DFT results

Formula; Space group; Case; Method; Remark; Result
Pd1 Se2; Pa-3; substitutional vanadium on the Pd site, on 1 of 8 sublattice sites; PBEsol; -; density of states within about 0.4 eV of the Fermi level 0.610 states/eV per atom
ordered GaP0.25As0.75; P-4m2; substitutional Ge on the P site, on 1 of 4 sublattice sites; r2SCAN; -; "lattice constant a 3.969 Å; lattice constant c 11.31 Å; mean distance from the doped site to its 4 nearest neighbours 2.425 Å; change in volume per atom 0.818 %"
Sc2TiSnN; P4/mmm; In substituting for Sc, 1 in 12; r2SCAN; -; density of states within about 0.4 eV of the Fermi level 0.804 states/eV per atom
Au1 La5 Pd2; I4/mcm; neutral Pd-on-Au antisite defect, periodic cell with 32 atoms; r2SCAN; -; density of states within about 0.4 eV of the Fermi level 1.060 states/eV per atom
YRh2Ga2; Cmme; In substituting for Ga (4-fold site), 1 in 12; PET-OMAD-S (machine-learned potential); -; substitution energy 0.69 eV
Co1 Hf2 Ni6; C2/m; -; r2SCAN; -; energy of formation -0.39 eV per atom
Cu1 Ni3 S8; R-3; substitutional Zn on the Ni site, on 1 of 6 sublattice sites; HSE06; doubtful: it includes the strain energy of another functional's geometry; substitution energy -6.23 eV
Bi3 O2 Sr7; I4/mmm; substitutional Pb on the Sr site (site 3 of 3), on 1 of 14 sublattice sites; r2SCAN; doubtful; "lattice constant c 28.23 Å; change in volume per atom 0.057 %"
C1 N6 Ti7; C2/m; neutral vacancy on the N sublattice (site 1 of 3), 42-site supercell, all Δμ = 0 relative to the elemental phases; r2SCAN+D3(BJ)-ATM; -; defect formation energy 3.20 eV
Cd3HgSeTe3; Cm; (010) surface, 11.3 Å film; r2SCAN; -; electron affinity 4.24 eV
Ba4As2ClI; P2/m; Br substituting for Cl, 1 in 4; GAM; doubtful: it includes the strain energy of another functional's geometry; substitution energy 0.21 eV
Co1 Cu2 Ni3; P3m1; -; BEEF-vdW; doubtful: it includes the strain energy of another functional's geometry; energy of formation 0.03 eV per atom